Simulation summary

At the HSE06@PBE level, CdZnS₂ (P3m1) shows a calculated VBM–CBM gap of 2.39 eV.

At the evGW@r2SCAN level, MgMnBr₆ (P312) shows a calculated VBM–CBM gap of 1.86 eV.

According to r2SCANh, La4Al3InO12 (P-1) has a calculated VBM–CBM gap of 5.61 eV.

At the PBEsol0 level, cubic perovskite barium titanium oxide (+3% shear strain between [001] and [110]) shows a calculated VBM–CBM gap of 3.73 eV. Experiment gives unstrained BaTiO3 (Pm-3m) a band gap of 3.41 eV (thermal gap from high-temperature equilibrium conductivity (above 600 C), conductivity minimum vs PO2).

At the HISS level, Au₃Li₇ (C2/m) shows a calculated VBM–CBM gap of 0.00 eV.

At the r2SCAN+SOC level, Ti₂Co₃NiSiGe₃ (P1) (-2% uniaxial strain along [100]) shows a calculated VBM–CBM gap of 0.00 eV.

At the DFT (r2SCAN) level, Bi2O3 (P-421c) (-1% biaxial strain in the (001) plane) shows a calculated VBM–CBM gap of 2.00 eV. Measurements on unstrained Bi2O3 (β, P-421c) find a band gap of 2.58 eV (indirect).

At the PBEsol+D3(BJ) level, LaAgSbF (P4/nmm) shows a calculated VBM–CBM gap of 0.00 eV.

According to HSEsol, α-tungsten monocarbide has a calculated VBM–CBM gap of 0.00 eV. In the lab, WC (P-6m2) shows a band gap of 0 eV (a metal, no gap).

At the DFT (PBEsol) level, Ba₂CaSe₂F₂ (P-4m2) shows a calculated VBM–CBM gap of 2.67 eV.

According to r2SCAN-L, Li₂TiCl₆ (P-31m) has a calculated VBM–CBM gap of 2.36 eV.

At the HSEsol level, C₄H₁₂P₁₀S₈ (P-1) shows a calculated VBM–CBM gap of 0.85 eV.

According to optB86b-vdW, MnAl (Imma) (no spin) has a calculated VBM–CBM gap of 0.00 eV.

At the HSE12s level, Mn₄Pd₃Ni (I4/mmm) (on the lattice of Mn4Co3Ni) shows a calculated VBM–CBM gap of 0.00 eV.

At the hybrid DFT (HSE06) level, MnFePtNi₅ (Amm2) (+3% uniaxial strain along [100], other dimensions held) shows a calculated VBM–CBM gap of 0.00 eV.

According to hybrid DFT (HSE06), YbIrIn₅ (P4/mmm) (remark: 4f levels left out) has a calculated VBM–CBM gap of 0.00 eV.